Simulation summary

Calculations on CuInPdZn in F-43m with DFT (r2SCAN) yield a λ at the reflectance dip of 560 nm and a reflectance R(λ_dip) of 31 %.
With DFT (r2SCAN), we obtain for AcIn2Mg2 in I4/mmm a λ at the reflectance dip of 480 nm and a reflectance R(λ_dip) of 51 %.